Computed values

## CdSc2ZrO (P4/mmm), in the unit cell of MgSc2ZrO
DFT-r2SCAN results
ρ × λ parallel to the c axis: 12.88 10⁻¹⁶ Ω m²

## ZrRuPdSi2 (I-4m2)
DFT-r2SCAN results
ρ × λ parallel to the c axis: 9.034 10⁻¹⁶ Ω m²

## LaPd3Au2 (P6/mmm), in the unit cell of SrPd3Au2
DFT-PBEsol results
ρ × λ parallel to the c axis: 11.04 10⁻¹⁶ Ω m²

## YTiNb2Ge2 (P4mm), in the unit cell of YScNb2Ge2
DFT-PBEsol results
ρ × λ parallel to the c axis: 20.75 10⁻¹⁶ Ω m²

## CaAl3Zn (I4mm)
DFT-r2SCAN results
ρ × λ parallel to the c axis: 64.91 10⁻¹⁶ Ω m²

## Y2ScAg3 (P4/mmm), in the unit cell of Y2ScCu3
DFT-PBEsol results
ρ × λ parallel to the c axis: 12.80 10⁻¹⁶ Ω m²

## AgZnGaAl2 (I4mm), in the unit cell of MgZnGaAl2
DFT-PBEsol results
ρ × λ parallel to the c axis: 17.30 10⁻¹⁶ Ω m²

## ZrNbW2Ge2 (P4mm), in the unit cell of ZrNbV2Ge2
DFT-r2SCAN results
ρ × λ parallel to the c axis: 20.71 10⁻¹⁶ Ω m²

## LaPt2Sn (R-3m)
DFT-r2SCAN results
ρ × λ parallel to the c axis: 27.98 10⁻¹⁶ Ω m²

## PdNiSn4 (P4/mmm)
DFT-r2SCAN results
ρ × λ parallel to the c axis: 12.37 10⁻¹⁶ Ω m²

## Mg2Sc3Ag (P4/mmm)
DFT-r2SCAN results
ρ × λ parallel to the c axis: 16.27 10⁻¹⁶ Ω m²

## LaMgPd2Zn (I-4m2), in the unit cell of SrMgPd2Zn
DFT-PBEsol results
ρ × λ parallel to the c axis: 16.04 10⁻¹⁶ Ω m²

## Ag2AlSn (P4/mmm)
DFT-r2SCAN results
ρ × λ parallel to the c axis: 10.91 10⁻¹⁶ Ω m²

## ScY3Ag2 (P4/mmm)
DFT-PBEsol results
ρ × λ parallel to the c axis: 49.26 10⁻¹⁶ Ω m²
ν_VRH: 0.292
polycrystalline longitudinal sound velocity: 4.137 km/s
isotropic aggregate V_S: 2.241 km/s
Debye temperature from elastic constants: 256.3 K

## Ir3NiSi2 (P-4m2)
DFT-r2SCAN results
ρ × λ parallel to the c axis: 8.704 10⁻¹⁶ Ω m²

## CoNi2InSb (P3m1)
DFT-r2SCAN results
ρ × λ parallel to the c axis: 26.02 10⁻¹⁶ Ω m²